Simulation summary

Q: What does PBEsol give for neutral vanadium on the Zr site (site 1 of 2) in tetragonal N₅Ti₂VZr₂ (I4mm) (periodic cell with 50 atoms)?
A: The density of states within about 0.4 eV of the Fermi energy is 0.511 states/eV per atom, the net μ_spin per cell is 0.086 Bohr magnetons and the highest spin magnetic moment among all atomic sites is 0.910 Bohr magnetons.

Q: What does PBEsol give for orthorhombic MoNbZr (Imma)?
A: The density of states within about 0.4 eV of the Fermi energy is 1.046 states/eV per atom, the GH is 54.19 GPa, the E_Hill is 147.3 GPa and the isotropic Poisson ratio (VRH) is 0.359.

Q: What does GAM give for a neutral Ni vacancy (8-fold site) in Sc2Ni3Sn2 (R3m) (28-atom cell)?
A: The density of states within about 0.4 eV of the Fermi energy is 0.698 states/eV per atom.

Q: What does r2SCAN give for rhombohedral AlCuNi₂ (R-3m)?
A: The density of states within about 0.4 eV of the Fermi energy is 0.813 states/eV per atom, the electron spin polarization in an energy window around EF is -39.54 % and the highest spin magnetic moment among all atomic sites is 0.562 Bohr magnetons.

Task: estimate the r2SCAN result for a neutral Nb vacancy in Nb4Pd5 (I4/mmm) (27-atom cell).
Answer: density of states within about 0.4 eV of the Fermi energy 0.799 states/eV per atom

Q: What does r2SCAN give for a Hf substitutional on Ta (Hf_Ta) (site 1 of 2) in trigonal C₂NbTaTi₂ (P3m1) (x_Hf = 25%)?
A: The density of states within about 0.4 eV of the Fermi energy is 0.703 states/eV per atom.

Q: What does PBEsol give for triclinic Ge₄Si₅Sn₃ (P1)?
A: The density of states within about 0.4 eV of the Fermi energy is 0.119 states/eV per atom.

Task: estimate the vdW-DF-C09 result for a Cd substitutional on Au (Cd_Au) in rhombohedral AuCo₂Si₄ (R-3m) (substitution level 1/4).
Answer: density of states within about 0.4 eV of the Fermi energy 0.369 states/eV per atom

Task: estimate the PBEsol result for Hg substituting for In in InCuFe2Se4 (I-42m) (1 in 4).
Answer: density of states within about 0.4 eV of the Fermi energy 0.672 states/eV per atom, net μ_spin per cell 0.001 Bohr magnetons and highest spin magnetic moment among all atomic sites 2.858 Bohr magnetons

Q: What does rMS-RPBEl give for trigonal Ca₃O₉ScTi₂ (P-3m1)?
A: The density of states within about 0.4 eV of the Fermi energy is 0.395 states/eV per atom.

Task: estimate the HLE17 result for a neutral Rh vacancy (V_Rh) in cubic AuCu₄Rh (F-43m) (periodic cell with 24 atoms).
Answer: density of states within about 0.4 eV of the Fermi energy 0.343 states/eV per atom

Q: What does PBEsol give for an Ag substitutional on Mg (Ag_Mg) in tetragonal BaCa₄Mg (P4/mmm) (substitution level 1/4)?
A: The density of states within about 0.4 eV of the Fermi energy is 1.223 states/eV per atom.

Task: estimate the HSE06 result for a B substitutional on C (B_C) (site 2 of 3) in orthorhombic C₃N₅Nb₈ (Amm2) (substitution level 1/6).
Answer: density of states within about 0.4 eV of the Fermi energy 0.376 states/eV per atom

Task: estimate the PBEsol result for a neutral Bi interstitial in La4BiAsSe2 (P2/m) (32-atom cell).
Answer: density of states within about 0.4 eV of the Fermi energy 0.487 states/eV per atom

Q: What does r2SCAN give for hexagonal CaGa₆Pd₄ (P-6m2)?
A: The density of states within about 0.4 eV of the Fermi energy is 0.336 states/eV per atom.

Q: What does r2SCAN give for a neutral Rh-on-Co antisite (next to 11 Co and 1 Rh) in RhCo8 (I4/mmm) (27-atom cell)?
A: The density of states within about 0.4 eV of the Fermi energy is 0.807 states/eV per atom, the electron spin polarization in an energy window around EF is -63.00 % and the highest spin magnetic moment among all atomic sites is 1.982 Bohr magnetons.

Task: estimate the BEEF-vdW result for a Ga substitutional on Sn (Ga_Sn) in hexagonal CdEuSn (P6₃mc) (substitution level 1/12) (remark: doubtful).
Answer: density of states within about 0.4 eV of the Fermi energy 2.225 states/eV per atom

Q: What does HSE06 give for a Hf substitutional on Y (Hf_Y) in orthorhombic AgGe₄Ni₃Y₂ (C222) (substitution level 1/6)?
A: The density of states within about 0.4 eV of the Fermi energy is 0.311 states/eV per atom.

Task: estimate the HSE06 result for tetragonal Co₂₅Pb₂ (I4/mmm) (intermediate defect pair) (remark: doubtful: the cells may be in different spin or electronic states, so their differences needn't come from the stated change).
Answer: density of states within about 0.4 eV of the Fermi energy 0.277 states/eV per atom, electron spin polarization in an energy window around EF -12.44 %, net μ_spin per cell 47 Bohr magnetons and highest spin magnetic moment among all atomic sites 2.108 Bohr magnetons

Q: What does PBEsol give for neutral Nb on the Ta site (Nb_Ta) in tetragonal NbPdTa (P4/nmm) (periodic cell with 24 atoms)?
A: The density of states within about 0.4 eV of the Fermi energy is 0.768 states/eV per atom.

Task: estimate the r2SCAN result for Mg substituting for Ti in C54 TiSi2 (Fddd) (12.5% Mg).
Answer: density of states within about 0.4 eV of the Fermi energy 0.343 states/eV per atom

Q: What does PBEsol give for neutral Fe on the Nb site (Fe_Nb) in tetragonal FeNb₂ (I4/mmm) (periodic cell with 27 atoms)?
A: The density of states within about 0.4 eV of the Fermi energy is 0.894 states/eV per atom, the electron spin polarization in an energy window around EF is 23.60 %, the net μ_spin per cell is 10.14 Bohr magnetons and the highest spin magnetic moment among all atomic sites is 2.586 Bohr magnetons.

Q: What does AM05+SOC give for rock-salt LaTe (Fm-3m)?
A: The density of states within about 0.4 eV of the Fermi energy is 0.703 states/eV per atom.

Q: What does r2SCAN+D3(BJ) give for a Nb substitutional on W (Nb_W) (site 1 of 3) in trigonal S₅Se₃TaW₃ (P3m1) (substitution level 1/9)?
A: The density of states within about 0.4 eV of the Fermi energy is 0.254 states/eV per atom.